Simulation summary

formula & symmetry & observed & theory & linear birefringence & index of refraction (n) \\
\hline
monoclinic NbSe$_2$I$_2$ & C2/m & - & r2SCAN, of the electrons alone & 0.559 & 2.611 \\
Tl2CdGeTe4 & I-42m & - & r2SCAN, of the electrons alone, at long wavelengths & 0.088 & 3.460 \\
PdGeS & Pca21 & - & r2SCAN, of the electrons alone, at long wavelengths & 0.282 & 4.641 \\
orthorhombic Cs$_2$Pb$_2$ClF$_5$ & Imm2 & - & r2SCAN, of the electrons alone, at long wavelengths & 0.106 & 1.711 \\
PbS & Pnma & PbS (Fm-3m): refractive index 4.2 (at 1900 nm, 298 K) & r2SCAN, of the electrons alone & 0.406 & 3.399 \\
monoclinic nickel diarsenide (NiAs$_2$) & C2/c & - & r2SCAN, of the electrons alone, at long wavelengths & 0.439 & 4.987 \\
SnBi2Po2Te2 & R-3m & - & r2SCAN, of the electrons alone, at long wavelengths & 0.713 & 6.487 \\
beta-SbO2 & C2/c & SbO2 (cervantite, Pna21): refractive index 2 (at 589 nm) & r2SCAN, of the electrons alone, at long wavelengths & 0.159 & 2.200 \\